First-principles data

r2SCAN+U predicts that CaMoO12P3Ti in R3c has a largest atomic moment of 1.66 μB, a magnetisation of 0.00 T and a lead of parallel spins over the best other order of -3 meV per magnetic atom.
r²SCAN predicts that PrMgGe in P4/nmm (remark: 4f moments left out) has a largest atomic moment of 0.30 μB, a magnetisation of 0.13 T, a size of the spin polarisation at Fermi level of 15 % and a lead of parallel spins over the best other order of 21 meV per magnetic atom.
r2SCAN+rVV10 predicts that calcium antimonide (Ca5Sb3) in P6_3/mcm (remark: the magnetic order is undecided) has a largest atomic moment of 0.07 μB, a magnetisation of 0.05 T and a size of the spin polarisation at Fermi level of 22 %.
r2SCAN+rVV10 gives Sr2MnAs2 in Cmc21 a largest atomic moment of 4.14 μB, a magnetisation of 0.00 T and a lead of parallel spins over the best other order of -75 meV per magnetic atom.
r²SCAN gives lanthanum copper silicide (La2CuSi2) in C2/m (remark: the magnetic order is undecided) a largest atomic moment of 0.14 μB, a magnetisation of 0.07 T, a size of the spin polarisation at Fermi level of 1 % and a lead of parallel spins over the best other order of 2 meV per magnetic atom.
r2SCAN+rVV10 predicts that terbium iron carbide (Tb2FeC4) in Ibam (remark: 4f moments left out) has a largest atomic moment of 0.59 μB, a magnetisation of 0.00 T, a size of the spin polarisation at Fermi level of 0.00 % and a lead of parallel spins over the best other order of -152 meV per magnetic atom.
r2SCAN+rVV10 gives LaNd2Ir intermetallic in Pnma (remark: 4f moments left out; the magnetic order is undecided) a largest atomic moment of 0.05 μB, a magnetisation of 0.05 T and a size of the spin polarisation at Fermi level of 8 %.
r²SCAN predicts that Cu6IO8Y in Fm-3m (remark: the magnetic order is undecided) has a largest atomic moment of 0.45 μB, a magnetisation of 0.24 T, a size of the spin polarisation at Fermi level of 97 % and a lead of parallel spins over the best other order of 4 meV per magnetic atom.
r²SCAN predicts that B16MnP16Si31 in C2 (remark: the magnetic order is undecided) has a largest atomic moment of 3.19 μB, a magnetisation of 0.04 T and a lead of parallel spins over the best other order of 0.0 meV per magnetic atom.
r²SCAN gives LiCoMnO4 in Imma a largest atomic moment of 2.54 μB, a magnetisation of 0.00 T and a lead of parallel spins over the best other order of -3 meV per magnetic atom.
r²SCAN gives manganese gallium nitride (Mn7GaN2) in Fm-3m a largest atomic moment of 3.81 μB, a magnetisation of 0.00 T, a size of the spin polarisation at Fermi level of 0.00 % and a lead of parallel spins over the best other order of -95 meV per magnetic atom. In experiments on Mn3.5Ga0.5N (alloy, perovskite, Pm-3m), the saturation moment per atom is 0.143 μB (0 K).
HSE predicts that holmium chromium boride (HoCrB4) in Pbam (remark: 4f moments left out) has a largest atomic moment of 2.11 μB and a magnetisation of 0.00 T.
r²SCAN predicts that Ta5Mo4Mn in C2/m has a largest atomic moment of 2.77 μB, a magnetisation of 0.00 T, a size of the spin polarisation at Fermi level of 0.00 % and a lead of parallel spins over the best other order of -99 meV per magnetic atom.
r²SCAN gives copper manganese fluoride (CuMn2F9) in P-3m1 a largest atomic moment of 2.91 μB, a magnetisation of 0.43 T, a size of the spin polarisation at Fermi level of 100 % and a lead of parallel spins over the best other order of 31 meV per magnetic atom.
r2SCAN+rVV10 predicts that K2Ni(NO3)4 in Cc (remark: the magnetic order is undecided) has a largest atomic moment of 1.65 μB, a magnetisation of 0.00 T and a lead of parallel spins over the best other order of 0.0 meV per magnetic atom.
r²SCAN predicts that praseodymium cobalt arsenide (PrCo2As2) in I4/mmm (remark: 4f moments left out; the magnetic order is undecided) has a largest atomic moment of 0.99 μB, a magnetisation of 0.27 T, a size of the spin polarisation at Fermi level of 5 % and a lead of parallel spins over the best other order of 0.0 meV per magnetic atom.
r2SCAN+U+rVV10 predicts that nickel oxide (Ni7O8) in Fm-3m has a largest atomic moment of 1.66 μB, a magnetisation of 0.00 T and a lead of parallel spins over the best other order of -110 meV per magnetic atom.
r²SCAN gives strontium calcium molybdenum oxide (Sr23Ca8MoO32) in P4/mmm a largest atomic moment of 2.33 μB, a magnetisation of 0.00 T and a lead of parallel spins over the best other order of -3 meV per magnetic atom.
r2SCAN+U predicts that Ba8Mn8O23 in Amm2 has a largest atomic moment of 3.15 μB, a magnetisation of 0.00 T and a lead of parallel spins over the best other order of -70 meV per magnetic atom.
r²SCAN predicts that copper ruthenium oxide (CuRu2O6) in P321 (remark: the magnetic order is undecided) has a largest atomic moment of 0.98 μB, a magnetisation of 0.14 T and a size of the spin polarisation at Fermi level of 48 %.
r2SCAN+rVV10 predicts that indium niobium tungsten oxide (In16Nb15WO48) in P1 (remark: the magnetic order is undecided) has a largest atomic moment of 0.23 μB and a magnetisation of 0.01 T.
r2SCAN+rVV10 gives As8Ga31RuSb24 in Cm a largest atomic moment of 0.34 μB, a magnetisation of 0.00 T and a lead of parallel spins over the best other order of -18 meV per magnetic atom.
HSE gives GaGe7O32Zr8 in I-4 (remark: the magnetic order is undecided) a largest atomic moment of 0.12 μB and a magnetisation of 0.02 T.
r²SCAN gives RhO2 in P42/mnm (remark: the magnetic order is undecided) a largest atomic moment of 0.32 μB, a magnetisation of 0.26 T, a size of the spin polarisation at Fermi level of 21 % and a lead of parallel spins over the best other order of 0.0 meV per magnetic atom.
r²SCAN gives NbMnSi in P-62m a largest atomic moment of 2.83 μB, a magnetisation of 0.00 T, a size of the spin polarisation at Fermi level of 0.00 % and a lead of parallel spins over the best other order of -78 meV per magnetic atom.
r²SCAN predicts that FeIr4 in I4/m has a largest atomic moment of 3.20 μB, a magnetisation of 0.00 T, a size of the spin polarisation at Fermi level of 0.00 % and a lead of parallel spins over the best other order of -9 meV per magnetic atom.
r²SCAN gives neodymium selenide (Nd5Se4) in R-3m (remark: 4f moments left out; the magnetic order is undecided) a largest atomic moment of 0.13 μB, a magnetisation of 0.03 T and a size of the spin polarisation at Fermi level of 0.00 %.
r²SCAN predicts that scandium molybdenum germanide (ScMoGe) in P-62m (remark: the magnetic order is undecided) has a largest atomic moment of 0.65 μB, a magnetisation of 0.17 T, a size of the spin polarisation at Fermi level of 20 % and a lead of parallel spins over the best other order of 3 meV per magnetic atom.
r²SCAN predicts that MnPd2Cd intermetallic in I4/mmm has a largest atomic moment of 4.24 μB, a magnetisation of 0.00 T, a size of the spin polarisation at Fermi level of 0.00 % and a lead of parallel spins over the best other order of -43 meV per magnetic atom.
r²SCAN predicts that iron cobalt boride (FeCo10B3) in Fm-3m has a largest atomic moment of 3.12 μB, a magnetisation of 1.47 T, a size of the spin polarisation at Fermi level of 68 % and a lead of parallel spins over the best other order of 96 meV per magnetic atom.
r²SCAN predicts that Y13Mg2 in C2/m has a largest atomic moment of 0.36 μB, a magnetisation of 0.00 T and a size of the spin polarisation at Fermi level of 0.00 %.
r2SCAN+U+rVV10 gives NiAl2O4 in Imma a largest atomic moment of 1.67 μB, a magnetisation of 0.00 T and a lead of parallel spins over the best other order of -7 meV per magnetic atom.